Ra₂LaBiO₆ (space group C2/m, monoclinic) was studied in r²SCANh, where its calculated bandgap energy equals 3.6 eV.

Na2Be2AsP (space group P4mm) was studied in HSEsol, where its enthalpy of formation equals -0.5 eV per atom.